Ta₂W (space group P4/nmm, No. 129)
functional: r2SCAN meta-GGA
volume per atom: 17.2 Å³ per atom